[PBEsol] Bi₂CdSiN₄ (I4̄2m, no. 121), 10 GPa (remark: without LO-TO splitting): maximum zone-center phonon frequency (no LO-TO splitting) = 783 cm-1